r2SCAN on r2SCAN+rVV10 geometries run on fluorinated monoclinic HfO2(-111), with 18.3 F per nm², surface Hf atom (bonded to 5 F and 3 O; 1.8 Å below the surface's top heavy atom; one of 3 alike) (remark: the surface is metastable, as it has a lower form) finished: initial-state Bader charge of Hf (no core hole) = 2.75 e, QTAIM charge of Hf in the presence of the core hole, including the hole's charge = 2.96 e
r2SCAN on r2SCAN+rVV10 geometries run on α-cristobalite SiO2(101) with 4.9 single silanols per nm², Hf atom (in C16H41HfN4; bonded to 4 N, and to O of the surface) of reacted Hf(NEt2)4 (turned into C16H41HfN4 (with H from the slab, on O)), coverage 0.61 per nm² (remark: other products may be lower) finished: initial-state Bader charge of Hf (no core hole) = 2.42 e, QTAIM charge of Hf in the presence of the core hole, including the hole's charge = 2.42 e, adsorbate's uptake of Bader electrons in response to core ionisation (overstates the charge transfer) = 0.13
r²SCAN run on stack of HfO2 (monoclinic, (010) orientation) between TiN(001) electrodes with its oxygen content raised by 7.5 atoms/nm², Hf atom (bonded to 1 F at 2.02 Å and 5 O at 2.02 to 2.19 Å; bonded to the added F; 3.1 Å into the monoclinic HfO2(010) from the electrode's outer plane) at F on O's site (1.6 Å into the monoclinic HfO2(010) from the electrode's outer plane) in a stack (remark: one small model of the interface) finished: ground-state atoms-in-molecules (AIM) charge on Hf = 2.73 e, on-site electron population difference, core-hole state minus ground state, in bands within ~1 eV of E_F = 0.24
r²SCAN run on HZO (Pc), fluorine-fluorine pair (F_O–F_O), polar orthorhombic phase, Hf and Zr in alternate (001) planes, charge -2, on the O site with 2 Zr at 2.04 to 2.16 Å and 1 Hf at 2.13 Å and the O site with 2 Zr at 2.03 to 2.16 Å and 1 Hf at 2.13 Å finished: Bader charge on a single Hf atom at 3.8 Å from the defect centre = 2.40 e, Bader charge on a single O atom at 4.0 Å from the defect centre = -1.35 e, Bader charge on a single Hf atom at 4.4 Å from the defect centre = 2.36 e, Bader charge on a single O atom at 4.4 Å from the defect centre = -1.34 e, Bader charge on a single Zr atom at 4.9 Å from the defect centre = 2.66 e
rev-vdW-DF2 run on one Hf atom on free-standing monolayer 1H-NbS2 with one S vacancy in the upper face, where it lands from below finished: net atomic charge of Hf from Bader analysis = 1.63 e, Hirshfeld moment on Hf = 0.00 μB, N↑ − N↓ = 0 μB, shortest Hf–S distance d_min = 2.31 Å, shortest Hf–Nb distance d_min = 3.10 Å